Calculated properties

Ag5AsS5 (No. 12) | r2SCAN | absorption cross section per particle volume (C_abs/V) for a small sphere immersed in water, 400 to 700 nm 16 μm²/μm³ | absorption cross section per particle volume (C_abs/V) for a small sphere immersed in water, 700 to 1350 nm 13 μm²/μm³
HfZr2TiO (No. 123) | r2SCAN | absorption cross section per particle volume (C_abs/V) for a small sphere immersed in water, 400 to 700 nm 14 μm²/μm³ | absorption cross section per particle volume (C_abs/V) for a small sphere immersed in water, 700 to 1350 nm 4.3 μm²/μm³
RhTi6S12 (No. 12) | r2SCAN | absorption cross section per particle volume (C_abs/V) for a small sphere immersed in water, 400 to 700 nm 16 μm²/μm³ | absorption cross section per particle volume (C_abs/V) for a small sphere immersed in water, 700 to 1350 nm 6.5 μm²/μm³
Y5PtZn4 (No. 123) | r2SCAN | absorption cross section per particle volume (C_abs/V) for a small sphere immersed in water, 400 to 700 nm 19 μm²/μm³ | absorption cross section per particle volume (C_abs/V) for a small sphere immersed in water, 700 to 1350 nm 7.2 μm²/μm³
Sr4RhAg3 (Pmm2) | r2SCAN | absorption cross section per particle volume (C_abs/V) for a small sphere immersed in water, 400 to 700 nm 30 μm²/μm³ | absorption cross section per particle volume (C_abs/V) for a small sphere immersed in water, 700 to 1350 nm 8.0 μm²/μm³
TaNbP (No. 62) | r2SCAN | absorption cross section per particle volume (C_abs/V) for a small sphere immersed in water, 400 to 700 nm 13 μm²/μm³ | absorption cross section per particle volume (C_abs/V) for a small sphere immersed in water, 700 to 1350 nm 4.5 μm²/μm³
Ni5Zn4 (I4/mmm) | r2SCAN | absorption cross section per particle volume (C_abs/V) for a small sphere immersed in water, 400 to 700 nm 20 μm²/μm³ | absorption cross section per particle volume (C_abs/V) for a small sphere immersed in water, 700 to 1350 nm 3.3 μm²/μm³
Ag3Zn2Ga3 (No. 2) | r2SCAN | absorption cross section per particle volume (C_abs/V) for a small sphere immersed in water, 400 to 700 nm 11 μm²/μm³ | absorption cross section per particle volume (C_abs/V) for a small sphere immersed in water, 700 to 1350 nm 2.5 μm²/μm³